Ga2AlP2Sb (Cm), (010) surface, 6.0 Å film / HSE06 / conduction band minimum below the vacuum level: 4.75 eV
ClEuF (P4/nmm, #129), (100) slab, 8.0 Å thick film / HSE06 / conduction band minimum below the vacuum level: 1.32 eV
BaIrO6Pt (P312, #149), (11-20) slab, 7.9 Å thick film / HSE06 / conduction band minimum below the vacuum level: 5.07 eV
BaCa4Te5 (C2/m, #12), (110) slab, 8.6 Å thick film / PBEsol / conduction band minimum below the vacuum level: 2.94 eV
TmVO4 (I41/amd), (110) surface, 7.5 Å film / r2SCAN (remark: doubtful: the cell isn't fully relaxed) / conduction band minimum below the vacuum level: 6.23 eV
GeLi2S4Sr (I-42m, #121), (100) slab, 9.8 Å thick film / HSE06 / conduction band minimum below the vacuum level: 3.66 eV
Cd2Hg3Te5 (Imm2, #44), (100) slab, 4.6 Å thick film / HSE06 / conduction band minimum below the vacuum level: 3.37 eV
GeSi (C2, #5), (100) slab, d_slab = 7.9 Å, hydrogen termination / TPSS / conduction band minimum below the vacuum level: 3.25 eV